Crystal & Case & Method & Remark & Si-29 contact hyperfine constant [MHz] & Anisotropic ²⁹Si hyperfine constant b (A∥ = a + 2b) [MHz] \\
\hline
diamond cubic silicon & boron interstitial defect, charge 0, spin 1/2, about Cs symmetry, nucleus: Si with 1 B at 1.98 Å and 3 Si at 2.36 to 2.52 Å, part of the defect, 1.98 Å from the atom with the most spin & r²SCAN on HSE06 geometries & this charge is never the stable one; the isotropic part lacks core polarization & -32.4 & -10.8 \\